First-principles data

HSE06 run on hexagonal La2O3 (P-3m1), Sb on La's site, charge +1, spin 1/2, about C3v symmetry, nucleus: La with 7 O at 2.34 to 2.66 Å, 3.65 Å from the atom with the most spin, mean of 3 alike (remark: this charge is never the stable one; the isotropic part lacks core polarization) finished: ¹³⁹La isotropic hyperfine coupling constant = 7.78 MHz, ¹³⁹La dipolar hyperfine term A_dip (A∥ = A_iso + 2A_dip) = 0.88 MHz